Simulation summary

Task: estimate the r2SCAN+rVV10 result for Nb_Bi in BiSbTe3 in P2/m (ordered alloy).
Answer: Bader charge on Nb for defect charge state q = +2 1.42 e, Bader charge on Nb for defect charge state q = +1 1.33 e, Bader charge on Nb for defect charge state q = 0 1.22 e and Bader charge on Nb for defect charge state q = -1 1.08 e